DFT results

monoclinic SrBi(BO3)2 (#15) by DFT (r2SCAN) (remark: metallic, and in good metals electrons carry most of the heat) → Pugh's ratio B/G 2.61, longitudinal elastic wave velocity (vl) 5.13 km s⁻¹, transverse acoustic velocity 2.58 km s⁻¹, average elastic wave velocity vm 2.89 km s⁻¹, Debye temperature TD 364 K, minimum lattice thermal conductivity 1.0 W/m·K
triclinic Ag2VO2(AsO4) (#2) by DFT (r2SCAN) → Pugh's ratio B/G 2.73, longitudinal elastic wave velocity (vl) 4.12 km s⁻¹, transverse acoustic velocity 2.04 km s⁻¹, average elastic wave velocity vm 2.29 km s⁻¹, Debye temperature TD 290 K, minimum lattice thermal conductivity 0.82 W/m·K
cubic Mg16Al13 (#217) by DFT (r2SCAN) (remark: metallic, and in good metals electrons carry most of the heat) → Pugh's ratio B/G 1.75, longitudinal elastic wave velocity (vl) 6.66 km s⁻¹, transverse acoustic velocity 3.79 km s⁻¹, average elastic wave velocity vm 4.22 km s⁻¹, Debye temperature TD 465 K, minimum lattice thermal conductivity 1.1 W/m·K
CaYCuTe2S (Cmcm) by DFT (r2SCAN) → Pugh's ratio B/G 1.73, longitudinal elastic wave velocity (vl) 4.20 km s⁻¹, transverse acoustic velocity 2.40 km s⁻¹, average elastic wave velocity vm 2.67 km s⁻¹, Debye temperature TD 271 K, minimum lattice thermal conductivity 0.58 W/m·K
Li3HoSb2 (P-3m1) by DFT (r2SCAN) → Pugh's ratio B/G 1.27, longitudinal elastic wave velocity (vl) 4.15 km s⁻¹, transverse acoustic velocity 2.57 km s⁻¹, average elastic wave velocity vm 2.84 km s⁻¹, Debye temperature TD 306 K, minimum lattice thermal conductivity 0.68 W/m·K
trigonal Sr3Mg2Cu2P4 (#164) by DFT (r2SCAN) → Pugh's ratio B/G 1.36, longitudinal elastic wave velocity (vl) 5.75 km s⁻¹, transverse acoustic velocity 3.51 km s⁻¹, average elastic wave velocity vm 3.87 km s⁻¹, Debye temperature TD 413 K, minimum lattice thermal conductivity 0.91 W/m·K
cubic HfNi4Zn (#216) by DFT (r2SCAN) (remark: metallic, and in good metals electrons carry most of the heat) → Pugh's ratio B/G 2.39, longitudinal elastic wave velocity (vl) 5.34 km s⁻¹, transverse acoustic velocity 2.77 km s⁻¹, average elastic wave velocity vm 3.10 km s⁻¹, Debye temperature TD 398 K, minimum lattice thermal conductivity 1.1 W/m·K
Ba2Pd6AgB (R-3m) by DFT (r2SCAN) (remark: metallic, and in good metals electrons carry most of the heat) → Pugh's ratio B/G 2.82, longitudinal elastic wave velocity (vl) 3.78 km s⁻¹, transverse acoustic velocity 1.85 km s⁻¹, average elastic wave velocity vm 2.08 km s⁻¹, Debye temperature TD 228 K, minimum lattice thermal conductivity 0.56 W/m·K
LaAg3(CN)6·3H2O (P63/mcm) by r²SCAN+rVV10 → Pugh's ratio B/G 2.55, longitudinal elastic wave velocity (vl) 4.20 km s⁻¹, transverse acoustic velocity 2.13 km s⁻¹, average elastic wave velocity vm 2.39 km s⁻¹, Debye temperature TD 297 K, minimum lattice thermal conductivity 0.82 W/m·K
post-spinel NaMn2O4 by r²SCAN+U → Pugh's ratio B/G 1.61, longitudinal elastic wave velocity (vl) 6.87 km s⁻¹, transverse acoustic velocity 4.01 km s⁻¹, average elastic wave velocity vm 4.44 km s⁻¹, Debye temperature TD 611 K, minimum lattice thermal conductivity 1.8 W/m·K
trigonal BaBi2O6 (#162) by DFT (r2SCAN) → Pugh's ratio B/G 2.41, longitudinal elastic wave velocity (vl) 4.17 km s⁻¹, transverse acoustic velocity 2.16 km s⁻¹, average elastic wave velocity vm 2.41 km s⁻¹, Debye temperature TD 277 K, minimum lattice thermal conductivity 0.70 W/m·K
Pd3Pt3Ga2 (Pmmm) by DFT (r2SCAN) (remark: metallic, and in good metals electrons carry most of the heat) → Pugh's ratio B/G 3.57, longitudinal elastic wave velocity (vl) 4.40 km s⁻¹, transverse acoustic velocity 1.99 km s⁻¹, average elastic wave velocity vm 2.24 km s⁻¹, Debye temperature TD 272 K, minimum lattice thermal conductivity 0.77 W/m·K
tetragonal Ag2ZnO2 (#96) by DFT (r2SCAN) → Pugh's ratio B/G 3.85, longitudinal elastic wave velocity (vl) 4.41 km s⁻¹, transverse acoustic velocity 1.94 km s⁻¹, average elastic wave velocity vm 2.19 km s⁻¹, Debye temperature TD 269 K, minimum lattice thermal conductivity 0.79 W/m·K
rhombohedral Co2FeGeO6 (#146) by r²SCAN+U → Pugh's ratio B/G 2.24, longitudinal elastic wave velocity (vl) 7.65 km s⁻¹, transverse acoustic velocity 4.05 km s⁻¹, average elastic wave velocity vm 4.52 km s⁻¹, Debye temperature TD 633 K, minimum lattice thermal conductivity 1.9 W/m·K
C4H7N8NaO3 (P-1) by r²SCAN+rVV10 → Pugh's ratio B/G 2.45, longitudinal elastic wave velocity (vl) 4.75 km s⁻¹, transverse acoustic velocity 2.44 km s⁻¹, average elastic wave velocity vm 2.73 km s⁻¹, Debye temperature TD 386 K, minimum lattice thermal conductivity 1.2 W/m·K
UBi (Pm-3m) by r²SCAN+rVV10 (remark: metallic, and in good metals electrons carry most of the heat) → Pugh's ratio B/G 2.64, longitudinal elastic wave velocity (vl) 2.92 km s⁻¹, transverse acoustic velocity 1.47 km s⁻¹, average elastic wave velocity vm 1.64 km s⁻¹, Debye temperature TD 161 K, minimum lattice thermal conductivity 0.35 W/m·K